Within r2SCAN+U, LiMo₂O₄ [C2/c] is found to have a calculated Eg of 1.46 eV.